Calculated properties

Formula  Case  Theory  Remark  Result
a free-standing (100) film of 6 cation layers cut from antipolar orthorhombic (Pbca) ZrO2  indexed on a 10.1 × 5.3 × 5.1 Å cell, with 1 × (O added as a peroxide) on each face per 27 Å² cell  one-shot HSE06 on r2SCAN+rVV10 orbitals and geometries  this method missed its lab check; the k-mesh can miss a band edge  ionisation energy (from the bulk band edge, mean of both faces) 8.57 eV
Pca2_1 Hf₀.₅Zr₀.₅O₂ (100) slab in vacuum (6 cation layers)  clean 2×1 slab, polar axis along c, alternating Hf/Zr layers  r2SCAN+rVV10  the same calculation in HSE06 missed its lab check; the k-mesh can miss a band edge  ionisation energy (from the bulk band edge, polarization's positive face) 7.78 eV; ionisation energy (from the bulk band edge, polarization's negative face) 8.51 eV